Ru(0001) (clean surface), surface Ru atom (bonded to 9 Ru, and to N of the adsorbate; level with the adsorbate-free surface's top heavy atom; one of 2 alike) beside the adsorbed product of the step SiMe3(NMe2) → SiMe3* + NMe2*, surface coverage 0.99 nm⁻²
functional: RPBE ΔSCF on r²SCAN+rVV10 geometries
remark: its lab check passed, but had no case like this; the product may have lower forms
Ru 3d5/2 binding energy (referenced to the Fermi level, calibrated to one measured line): 279.80 eV
Ru 3d5/2 binding energy shift relative to the substrate peak: -0.20 eV